Calculated properties

Within scalar-relativistic CCSD(T), the helium–aluminum neutral-atom pair in isolation (unrestricted formalism, lowest electronic state obtained) (remark: unlike r2SCAN's) is found to have an excess of α over β electrons at an interatomic distance of 0.4 Å of 1. the sulfur–titanium neutral-atom pair in isolation (unrestricted formalism, lowest electronic state obtained) was studied in scalar-relativistic PBE0 (remark: unlike r2SCAN's), where its excess of α over β electrons at an interatomic distance of 0.35 Å equals 2, its excess of α over β electrons at an interatomic distance of 1.2 Å equals 2, its excess of α over β electrons at an interatomic distance of 1.3 Å equals 0.00, its excess of α over β electrons at an interatomic distance of 1.4 Å equals 0.00 and its excess of α over β electrons at an interatomic distance of 1.5 Å equals 0.00. Within scalar-relativistic r2SCAN, the zinc–indium neutral-atom pair in isolation (unrestricted formalism, lowest electronic state obtained) is found to have an excess of α over β electrons at an interatomic distance of 2.2 Å of 1, an excess of α over β electrons at an interatomic distance of 2.4 Å of 1 and an excess of α over β electrons at an interatomic distance of 2.6 Å of 1. the boron–lutetium neutral-atom pair in isolation (unrestricted formalism, lowest electronic state obtained) was studied in scalar-relativistic ωB97M-V (remark: unlike r2SCAN's), where its excess of α over β electrons at an interatomic distance of 0.2 Å equals 2 and its excess of α over β electrons at an interatomic distance of 0.3 Å equals 0.00. Within scalar-relativistic ωB97M-V, the nickel–krypton neutral-atom pair in isolation (unrestricted formalism, lowest electronic state obtained) (remark: unlike r2SCAN's) is found to have an excess of α over β electrons at an interatomic distance of 0.5 Å of 0.00. Within scalar-relativistic r2SCAN, the phosphorus–gold neutral-atom pair in isolation (unrestricted formalism, lowest electronic state obtained) is found to have an excess of α over β electrons at an interatomic distance of 0.25 Å of 0.00, an excess of α over β electrons at an interatomic distance of 0.3 Å of 0.00, an excess of α over β electrons at an interatomic distance of 0.35 Å of 0.00, an excess of α over β electrons at an interatomic distance of 0.4 Å of 0.00, an excess of α over β electrons at an interatomic distance of 0.45 Å of 0.00 and an excess of α over β electrons at an interatomic distance of 0.5 Å of 0.00. the tin–bismuth neutral-atom pair in isolation (unrestricted formalism, lowest electronic state obtained) was studied in scalar-relativistic Hartree-Fock (remark: unlike r2SCAN's), where its excess of α over β electrons at an interatomic distance of 0.6 Å equals 5 and its excess of α over β electrons at an interatomic distance of 0.9 Å equals 3. Within scalar-relativistic Hartree-Fock, an isolated pair of neutral C and Ar atoms (lowest electronic state found, spin-unrestricted) (remark: unlike r2SCAN's) is found to have an excess of α over β electrons at an interatomic distance of 0.2 Å of 2. Within scalar-relativistic Hartree-Fock, the zirconium–tantalum neutral-atom pair in isolation (unrestricted formalism, lowest electronic state obtained) (remark: unlike r2SCAN's) is found to have an excess of α over β electrons at an interatomic distance of 0.35 Å of 5, an excess of α over β electrons at an interatomic distance of 1.5 Å of 3, an excess of α over β electrons at an interatomic distance of 1.6 Å of 3, an excess of α over β electrons at an interatomic distance of 1.8 Å of 3 and an excess of α over β electrons at an interatomic distance of 2 Å of 3. the lithium–iodine neutral-atom pair in isolation (unrestricted formalism, lowest electronic state obtained) was studied in scalar-relativistic r2SCAN, where its excess of α over β electrons at an interatomic distance of 0.9 Å equals 0.00, its excess of α over β electrons at an interatomic distance of 1 Å equals 0.00, its excess of α over β electrons at an interatomic distance of 1.1 Å equals 0.00, its excess of α over β electrons at an interatomic distance of 1.2 Å equals 0.00, its excess of α over β electrons at an interatomic distance of 1.3 Å equals 0.00 and its excess of α over β electrons at an interatomic distance of 1.4 Å equals 0.00. the argon–calcium neutral-atom pair in isolation (unrestricted formalism, lowest electronic state obtained) was studied in scalar-relativistic Hartree-Fock (remark: unlike r2SCAN's), where its excess of α over β electrons at an interatomic distance of 0.2 Å equals 4, its excess of α over β electrons at an interatomic distance of 0.35 Å equals 2 and its excess of α over β electrons at an interatomic distance of 1 Å equals 4. Within scalar-relativistic r2SCAN, the vanadium–lanthanum neutral-atom pair in isolation (unrestricted formalism, lowest electronic state obtained) is found to have an excess of α over β electrons at an interatomic distance of 0.7 Å of 0.00, an excess of α over β electrons at an interatomic distance of 0.9 Å of 0.00, an excess of α over β electrons at an interatomic distance of 1 Å of 0.00, an excess of α over β electrons at an interatomic distance of 1.1 Å of 0.00, an excess of α over β electrons at an interatomic distance of 1.2 Å of 2 and an excess of α over β electrons at an interatomic distance of 2 Å of 2. the tin–iridium neutral-atom pair in isolation (unrestricted formalism, lowest electronic state obtained) was studied in scalar-relativistic r2SCAN (remark: spin-contaminated, so the true ground state's may differ), where its excess of α over β electrons at an interatomic distance of 0.45 Å equals 1 and its excess of α over β electrons at an interatomic distance of 0.5 Å equals 1. the tin–gold neutral-atom pair in isolation (unrestricted formalism, lowest electronic state obtained) was studied in scalar-relativistic r2SCAN, where its excess of α over β electrons at an interatomic distance of 1.6 Å equals 1, its excess of α over β electrons at an interatomic distance of 1.8 Å equals 1, its excess of α over β electrons at an interatomic distance of 2 Å equals 1, its excess of α over β electrons at an interatomic distance of 2.2 Å equals 1 and its excess of α over β electrons at an interatomic distance of 2.4 Å equals 1. Within scalar-relativistic r2SCAN, an isolated pair of neutral Na and Re atoms (lowest electronic state found, spin-unrestricted) is found to have an excess of α over β electrons at an interatomic distance of 0.25 Å of 0.00, an excess of α over β electrons at an interatomic distance of 0.3 Å of 2, an excess of α over β electrons at an interatomic distance of 0.35 Å of 2, an excess of α over β electrons at an interatomic distance of 0.4 Å of 2, an excess of α over β electrons at an interatomic distance of 0.45 Å of 2 and an excess of α over β electrons at an interatomic distance of 0.5 Å of 2. Within scalar-relativistic ωB97M-V, an isolated pair of neutral Ge and Sn atoms (lowest electronic state found, spin-unrestricted) (remark: unlike r2SCAN's) is found to have an excess of α over β electrons at an interatomic distance of 0.4 Å of 2. Within scalar-relativistic r2SCAN, an isolated pair of neutral N and Kr atoms (lowest electronic state found, spin-unrestricted) (remark: spin-contaminated, so the true ground state's may differ) is found to have an excess of α over β electrons at an interatomic distance of 0.3 Å of 1 and an excess of α over β electrons at an interatomic distance of 0.35 Å of 1. the sodium–xenon neutral-atom pair in isolation (unrestricted formalism, lowest electronic state obtained) was studied in scalar-relativistic r2SCAN, where its excess of α over β electrons at an interatomic distance of 1.3 Å equals 1, its excess of α over β electrons at an interatomic distance of 1.4 Å equals 1, its excess of α over β electrons at an interatomic distance of 1.5 Å equals 1, its excess of α over β electrons at an interatomic distance of 1.6 Å equals 1, its excess of α over β electrons at an interatomic distance of 1.8 Å equals 1 and its excess of α over β electrons at an interatomic distance of 2 Å equals 1. the magnesium–ruthenium neutral-atom pair in isolation (unrestricted formalism, lowest electronic state obtained) was studied in scalar-relativistic CCSD(T) (remark: unlike r2SCAN's), where its excess of α over β electrons at an interatomic distance of 0.25 Å equals 0.00, its excess of α over β electrons at an interatomic distance of 0.3 Å equals 0.00 and its excess of α over β electrons at an interatomic distance of 0.7 Å equals 4. Within scalar-relativistic r2SCAN, an isolated pair of neutral He and Ir atoms (lowest electronic state found, spin-unrestricted) is found to have an excess of α over β electrons at an interatomic distance of 0.8 Å of 1, an excess of α over β electrons at an interatomic distance of 0.9 Å of 1, an excess of α over β electrons at an interatomic distance of 1 Å of 1, an excess of α over β electrons at an interatomic distance of 1.1 Å of 1, an excess of α over β electrons at an interatomic distance of 1.2 Å of 1 and an excess of α over β electrons at an interatomic distance of 1.3 Å of 1. the neon–tin neutral-atom pair in isolation (unrestricted formalism, lowest electronic state obtained) was studied in scalar-relativistic r2SCAN, where its excess of α over β electrons at an interatomic distance of 0.2 Å equals 0.00, its excess of α over β electrons at an interatomic distance of 0.25 Å equals 0.00, its excess of α over β electrons at an interatomic distance of 0.3 Å equals 0.00, its excess of α over β electrons at an interatomic distance of 0.35 Å equals 0.00, its excess of α over β electrons at an interatomic distance of 0.4 Å equals 0.00 and its excess of α over β electrons at an interatomic distance of 0.45 Å equals 0.00. Within scalar-relativistic Hartree-Fock, an isolated pair of neutral Kr and Xe atoms (lowest electronic state found, spin-unrestricted) (remark: unlike r2SCAN's) is found to have an excess of α over β electrons at an interatomic distance of 0.5 Å of 6. Within scalar-relativistic Hartree-Fock, the neon–rhenium neutral-atom pair in isolation (unrestricted formalism, lowest electronic state obtained) (remark: unlike r2SCAN's) is found to have an excess of α over β electrons at an interatomic distance of 1.5 Å of 5 and an excess of α over β electrons at an interatomic distance of 1.6 Å of 5. Within scalar-relativistic Hartree-Fock, the neon–technetium neutral-atom pair in isolation (unrestricted formalism, lowest electronic state obtained) (remark: unlike r2SCAN's) is found to have an excess of α over β electrons at an interatomic distance of 0.6 Å of 3, an excess of α over β electrons at an interatomic distance of 0.7 Å of 3, an excess of α over β electrons at an interatomic distance of 1.1 Å of 3, an excess of α over β electrons at an interatomic distance of 1.5 Å of 5 and an excess of α over β electrons at an interatomic distance of 1.6 Å of 5.